DFT results

- TiCuAl2 in P4mm: AM05 heat of formation -0.21 eV/atom